Computed values

[BF3(OH)]− in water, tetrahedral coordination, spin singlet by B3LYP-D4/C-PCM with no outer waters -> d_min(B–F) 1.420 Å, maximum bond length r_max(B–F) 1.430 Å, B–O_OH distance 1.436 Å